Computed values

rhombohedral gallium oxide (Ga2O3) in R-3c, rhombohedral, (0001) facet, corundum-type structure, 17.9 Å slab, relaxed in the 1×1 cell, cut between atomic planes 0.60 Å apart, with Ga outermost on both sides by r²SCAN (remark: may be a surface state) → energy to raise an electron from the highest filled state to the vacuum level 7.02 eV